First-principles data

crystal & space group & case & functional & result \\
\hline
zinc-blende Si₀.₅Ge₀.₅ & - & -2.4% [001] uniaxial strain & HSE06 & calculated minimum direct energy gap 2.454 eV; energy relative to the unstrained structure 4.644 meV/atom; axial stress under uniaxial loading (tensile positive) -2.841 GPa \\
TiVCSi & P3̄m1, #164 & -0.8% [0001] uniaxial strain & r2SCAN & average strain perpendicular to the loading direction 0.243 % \\